compound & case & functional & remark & Si 2p core-level shift relative to the same atom in the defect-free structure [eV] \\
\hline
Si$_3$N$_4$ on polar Al$_{0.25}$Ga$_{0.75}$N surfaces & Si atom (bonded to 3 N at 1.76 to 1.82 Å; 1.6 Å from the defect's centre; 3.8 Å into the amorphous Si3N4 from the interface at the metal face (0001) of Al0.25Ga0.75N) at an N vacancy (charge -1; 3.4 Å into the amorphous Si3N4 from the interface at the metal face (0001) of Al0.25Ga0.75N) in a stack & HSE06 ΔSCF & atoms' shifts narrowly missed their lab check; one small model of the interface; the frozen core made Si's shifts 12% too large in test molecules & -2.01 \\
a-HfO$_2$ on a-SiO$_2$ & Si atom (bonded to 3 O at 1.65 to 1.74 Å and 1 Ti at 2.61 Å; bonded to the added Ti; 1.3 Å into the amorphous SiO2 from the interface) at Ti on Hf's site (charge -4; spin moment 2 μB; at the interface) in a stack & PBEsol ΔSCF on HSE06 geometries & atoms' shifts narrowly missed their lab check; one small model of the interface; the mean of any spin-split line; includes a wider rearrangement of the stack; atoms move off their sites; the frozen core made Si's shifts 12% too large in test molecules & -2.27 \\